DFT results

rhombohedral MgPd2Te6 (No. 148) / r²SCAN+rVV10 / net magnetization: 0.00 μB per atom
orthorhombic TiTa2Co3Si2P (No. 44) / r²SCAN+rVV10 / net magnetization: 0.00 μB per atom
triclinic LiY7Ni7TiF40 (No. 1) / r²SCAN+U (remark: the magnetic order is undecided) / net magnetization: 0.04 μB per atom
monoclinic RbZn2VMoO8 (No. 14) / r2SCAN meta-GGA / net magnetization: 0.00 μB per atom
CoOsSiP7 (Pc) / r2SCAN meta-GGA / net magnetization: 0.00 μB per atom
tetragonal Pt2ZnAl (No. 123) / r²SCAN+rVV10 / net magnetization: 0.00 μB per atom
rhombohedral Sc6TeO12 (No. 148) / HSEsol / net magnetization: 0.00 μB per atom
TiAsTe4 (Cm) / vdW-DF-cx / net magnetization: 0.00 μB per atom
monoclinic Pt2GaSi (No. 11) / r2SCAN meta-GGA / net magnetization: 0.00 μB per atom
tetragonal Ba2AcAlO5 (No. 140) / HSE06 hybrid DFT / net magnetization: 0.00 μB per atom
cubic Ta2Co3Rh3 (No. 229) / r2SCAN meta-GGA / net magnetization: 0.41 μB per atom
Ni3RuPt2 (C2/m) / r2SCAN meta-GGA / net magnetization: 0.71 μB per atom
monoclinic PaZr4Ti2MoSe16 (No. 12) / r²SCAN+rVV10 (remark: the magnetic order is undecided) / net magnetization: 0.12 μB per atom
orthorhombic AcRuO3 (No. 62) / r2SCAN meta-GGA / net magnetization: 0.20 μB per atom
triclinic H8Si12C4O23F2 (No. 1) / r2SCAN meta-GGA / net magnetization: 0.00 μB per atom
monoclinic Mg8Mo16O31N (No. 8) / r²SCAN+U (remark: the magnetic order is undecided) / net magnetization: 0.02 μB per atom
tetragonal Y6Fe13Sn (No. 140) / r2SCAN meta-GGA (remark: the magnetic order is undecided) / net magnetization: 0.00 μB per atom
tetragonal CuAl3P2Se2 (No. 115) / HSE06 hybrid DFT / net magnetization: 0.00 μB per atom
orthorhombic ordered In0.5Ga0.25Al0.25P (No. 17) / r²SCAN+rVV10 / net magnetization: 0.00 μB per atom
trigonal PbMn2O6 (No. 162) / r²SCAN+rVV10 / net magnetization: 0.00 μB per atom
tetragonal Be4N2HF (No. 121) / r²SCAN+rVV10 / net magnetization: 0.00 μB per atom
tetragonal Rb2PtH4 (No. 136) / r2SCAN meta-GGA / net magnetization: 0.00 μB per atom
tetragonal Mo2ZnB2 (No. 127) / r2SCAN meta-GGA / net magnetization: 0.00 μB per atom
tetragonal Mg2Hf4TiNbN8 (No. 139) / r2SCAN meta-GGA / net magnetization: 0.00 μB per atom